Simulation summary

1. β-(Al<sub>x</sub>Ga<sub>1−x</sub>)<sub>2</sub>O<sub>3</sub> (x = 0.75)/β-(Al<sub>x</sub>Ga<sub>1−x</sub>)<sub>2</sub>O<sub>3</sub> (x = 0.125) heterostructure, strained to β-Al<sub>0.25</sub>Ga<sub>1.75</sub>O<sub>3</sub> (010): a dielectric-dependent hybrid + spin-orbit coupling barrier height for electrons going from β-Al<sub>1.5</sub>Ga<sub>0.5</sub>O<sub>3</sub> to β-Al<sub>0.25</sub>Ga<sub>1.75</sub>O<sub>3</sub> -1.218 eV, computed bandgap of β-Al<sub>1.5</sub>Ga<sub>0.5</sub>O<sub>3</sub> 6.705 eV, computed bandgap of β-Al<sub>0.25</sub>Ga<sub>1.75</sub>O<sub>3</sub> 5.310 eV
2. LuPd(110) contact on CaZn<sub>2</sub>P<sub>2</sub>(0001): r2SCAN+rVV10 with HSE06 band edges (remark: this method failed a lab check: a barrier's change between two metals on one substrate) electron Schottky barrier 0.79 eV, hole Schottky barrier 0.70 eV